Computed values

In2SeS in Cm, sheet, 1 layer; PBE+D3(BJ); calculated minimum direct energy gap 1.823 eV
C in Ia-3, (001) surface, H-terminated 4.5 Å slab; PBE0@PBE; calculated E_g 4.4 eV [observed: C (diamond, Fd-3m): band gap = 5.45 eV (undoped)]
AlSb, (110) surface, 6.5 Å slab; PET-MAD-S 1.6 (machine-learned potential); surface formation energy 0.7 J m-2
SnPb2SSe2 in P3m1, (11-20) surface, 6.5 Å slab; PBE; ionization energy 4.4 eV
Sn2HfSe6 in C2/m, two-dimensional crystal, thickness of 2 layers; PBE+D3(BJ); ionization energy 5.8 eV
R8 Si in R-3, (11-20) surface, 16.4 Å film, hydrogen-capped; PBEsol; ionization energy 4.3 eV
ordered Ga0.4Al0.6As in I-4m2; PBE; ΔH_f -0.4 eV per atom
NiLaBN in P4/nmm, (001) surface, 22.4 Å slab; RPBE; DOS within ~0.2 eV of E_F 0.523 states/eV per atom
V2Nb2CN3 in Cm; revPBE (remark: doubtful: it includes the strain energy of another functional's geometry); ΔH_f -0.9 eV per atom
2H-AlP, (10-10) surface, 16.7 Å slab; LDA; ionization energy 5.8 eV
rutile GeO2 in P42/mnm, (001) surface, 5.8 Å film; PBEsol (remark: doubtful: it includes the strain energy of another functional's geometry); surface formation energy 1.5 J m-2
SnO in Pmn21, two-dimensional crystal, 1L; PBE+D3(BJ); average nearest-neighbour interatomic distance 2.138 Å; thickness excluding van der Waals radii 2.658 Å; a-axis length 3.358 Å; unit cell dimension b 3.971 Å
ordered Sn0.75Si0.25C in P-43m; PBE; Vickers hardness predicted by an empirical model 15.15 GPa; v_L (polycrystal) 6.742 km s⁻¹; S-wave velocity of the polycrystalline material 4.053 km s⁻¹; elastic-constant Debye temperature T_D 545.0 K
4H-Ge, (0001) surface, H-terminated 6.7 Å slab; PBE; ionization energy 4.6 eV
BaNa9 in P-6m2; PET-OMat-S (machine-learned potential); mean atomic volume 40 A^3/atom
Sc5InN6 in C2/m; PBEsol; hole effective mass m_h* harmonically averaged over directions 0.485 m0
ordered Mg0.75Cd0.25 in Pm-3m, (111) surface, 12.7 Å slab; PBEsol; average nearest-neighbour interatomic distance 3.103 Å; z_max − z_min of the slab's atomic positions 10.32 Å; shortest interatomic distance d_min 3.087 Å
ordered W0.5Mo0.5O3 in P4mm, neutral molybdenum vacancy defect (Vac_Mo), 32-atom host supercell; PBEsol (remark: doubtful); net μ_spin per cell 4 μB
Ni2GaSb in Pmn21, (100) surface, 3.7 Å film; PBE (remark: doubtful: it includes the strain energy of another functional's geometry); surface formation energy 0.9 J m-2
WSeTe in P63mc; rev-vdW-DF2; a-axis length 3.418 Å; c-axis lattice parameter 13.57 Å; volumetric mass density 9.448 g/cm3; average nearest-neighbour interatomic distance 2.616 Å; mean layer spacing 6.784 Å
ordered Hf0.5Ti0.5Se2 in P-3m1, neutral oxygen at an interstitial site (O_i), 24-atom host supercell; r2SCAN; DOS within ~0.4 eV of E_F 0.095 states/eV per atom
BaHCl, (100) surface slab, ca. 9 Å thick, outermost barium exchanged for calcium; PBEsol; E_vac − E_CBM 2.1 eV
beta-Ge3N4; r2SCAN; calculated widest band gap in the vicinity of the Fermi level 2.294 eV; calculated E_gap (HOMO-LUMO) 2.294 eV
ordered W0.5Mo0.5Si2 in Cmmm, (010) surface, 15.6 Å slab; PBEsol; workfunction 4.5 eV